Q: What does rev-vdW-DF2 give for N2O on Ru(0001) with 2.0 preadsorbed CH2CHCHCH2 per nm² (1.02 nm² of surface per periodic cell)?
A: The adsorbate net charge from Bader charge analysis is -1.27 e, the ΔΦ_ads is 0.35 eV and the wavenumber of the stiffest harmonic adsorbate mode is 858 1/cm.